Crystal; Space group; Case; Theory; Calculated E_gap [eV]
Cs2HfBr5I; I4mm; -; HSE; 3.89
ScSiSe3; #148; 2D slab, 4 ML; HSE12; 2.36